orthorhombic Cd3MgRbSb3 (#25) by r2SCAN + SOC -> spin splitting ΔEVB 10 meV, spin-splitting parameter α of the valence band 0.40 eV Å, conduction-band spin splitting 0.00 meV, spin-splitting coefficient α for conduction electrons 0.21 eV Å